Simulation summary

BaAgP (P63/mmc) was studied in r2SCAN meta-GGA, where its computed energy band gap equals 0.41 eV. AgCuI2 (I-42d) was studied in r2SCAN+rVV10, where its computed energy band gap equals 1.45 eV. Rb2SnO2 (P-1) was studied in an optimally tuned hybrid with spin-orbit coupling, where its computed energy band gap equals 3.30 eV. BaSrSi4O4N4 (P1) was studied in HSE06 hybrid DFT, where its computed energy band gap equals 5.75 eV. Ca3LaCr2Ti2O12 (Pm) was studied in r2SCAN+U, where its computed energy band gap equals 0.21 eV. Within HSE06 hybrid DFT, SrTi2Nb2O6 (P4/mmm) is found to have a computed energy band gap of 0.00 eV. vanadium (Im-3m) (nonmagnetic calculation) was studied in r2SCAN meta-GGA, where its computed energy band gap equals 0.00 eV. When V (Im-3m) is measured, the band gap is 0 eV (a metal, no gap). lithium scandate (I4_1/amd) was studied in r2SCAN meta-GGA, where its computed energy band gap equals 4.52 eV.